Computed values

tetragonal Co4TaTi5 [P4/mmm] by EAM (force field) (remark: without LO-TO splitting) => highest zone-center phonon frequency 266 cm-1
orthorhombic Ca3Zn [Pnma] by GGA-PBEsol (remark: without LO-TO splitting) => highest zone-center phonon frequency 176 cm-1
orthorhombic CN4Zr5 [Immm] by GGA-PBEsol (remark: without LO-TO splitting) => highest zone-center phonon frequency 574 cm-1
tetragonal Al4Ni5Zr [P4/mmm] by EAM (force field) (remark: without LO-TO splitting) => highest zone-center phonon frequency 285 cm-1
rhombohedral Co7Ta6 [R-3m] by GGA-PBEsol (remark: without LO-TO splitting) => highest zone-center phonon frequency 344 cm-1
tetragonal CuNiTe [P4/nmm] by PET-OMat-S (machine-learned potential) (remark: without LO-TO splitting) => highest zone-center phonon frequency 196 cm-1
tetragonal PbSSe2Sn2 [I4/mmm] by PET-OMat-S (machine-learned potential) (remark: without LO-TO splitting) => highest zone-center phonon frequency 130 cm-1
orthorhombic AsNiSc2 [Amm2] by GGA-PBEsol (remark: without LO-TO splitting) => highest zone-center phonon frequency 264 cm-1
tetragonal AgAuSc [P4/nmm] by PET-OMat-S (machine-learned potential) (remark: without LO-TO splitting) => highest zone-center phonon frequency 223 cm-1
hexagonal Co2NiPd [P-6m2] by GGA-PBEsol (remark: without LO-TO splitting) => highest zone-center phonon frequency 293 cm-1
Hg2Zn3Se2Te3 [R3m] by Stillinger-Weber (force field) (remark: without LO-TO splitting) => highest zone-center phonon frequency 293 cm-1
tetragonal Cu4Pt [I4/m] by PET-OMAD-S (machine-learned potential) (remark: without LO-TO splitting) => highest zone-center phonon frequency 223 cm-1